PBE run on AlB3N4 (space group R3m) (remark: doubtful) finished: direction-averaged hole mass mh (harmonic mean) = 0.907 m0
r2SCAN run on Ta2O5 (space group Cmmm), ε_biax = +0.5% in the (100) plane finished: direction-averaged hole mass mh (harmonic mean) = 2.158 m0, E_strain = 0.992 meV/atom, mean in-plane stress (negative in compression) = 2.556 GPa
PBEsol run on AlGa4N5 (space group I-4m2), ε_biax = -0.75% in the (100) plane finished: direction-averaged hole mass mh (harmonic mean) = 0.436 m0, E_strain = 1.534 meV/atom, mean in-plane stress (negative in compression) = -2.999 GPa
r2SCAN run on Cd3Be3S5Se (space group P3m1), -1% uniaxial strain along [0001] finished: direction-averaged hole mass mh (harmonic mean) = 0.613 m0, E_strain = 0.954 meV/atom, uniaxial stress σ (positive in tension) = -1.384 GPa